Computed values

formula & space group & case & functional & remark & result & measured \\
\hline
rock-salt TiN & Fm-3m & - & PBEsol+SOC & - & electronic DOS in a window of about ±0.2 eV centered on the Fermi energy 0.402 states/eV per atom; mean carrier speed at the Fermi energy 7.332 10⁵ m/s & - \\
FeSbO$_4$ & Cmmm, #65 & - & r²SCAN & - & mean atomic volume 11.1 Å³/atom & - \\
ScGa$_3$O$_6$ & Cm, #8 & - & GGA-PBE & - & mean atomic volume 11.6 Å³/atom & - \\
B2NP & P-6m2 & - & HSEsol & - & theoretical electronic band gap 0.00 eV & - \\
CdZnCl$_4$ & - & ultrathin sheet, +0.5% in-plane biaxial strain & PET-OMat-S (machine-learned potential) & without LO-TO splitting & ω$_{max}$(Γ) 236 cm^-1 & - \\
full-Heusler Co$_2$FeSi & - & - & LDA & - & magnetization M 1.21 μ_B/atom & saturation moment per atom = 1.49 μB (bulk) \\
FePd & R-3m, #166 & - & MACE-MPA-0 (machine-learned potential) & - & elastic stiffness constant C$_{44}$ 54.04 GPa & - \\
SrPbTi$_2$O$_6$ & Fm-3m, #225 & lattice fixed to that of BaSrTi$_2$O$_6$ & MACE-MPA-0 (machine-learned potential) & - & polycrystalline longitudinal sound velocity 6.605 km/s; aggregate shear-wave velocity V$_S$ 3.753 km/s; Θ$_D$ (elastic) 532.4 K & - \\